| compound | case | method | remark | result |
|---|---|---|---|---|
| gaseous CaH2 | - | PBE0-D3(BJ) | - | r(Ca-H) between the central atom and the ligand 2.018 Å; partial charge on the central Ca from IAO population analysis 1.49 e; Bader charge of the central Ca atom 1.53 e |
| amorphous phase of InGaZnO4 (270 K/ps quench) | Zn atom (bonded to 4 O at 1.94 to 2.04 Å), defect-free, quenched sample 5 | r2SCAN meta-GGA | such values missed their lab check; a learned potential made the glass | QCC C_Q for Zn-67 26.3 MHz; quadrupolar asymmetry parameter η_Q 0.65 |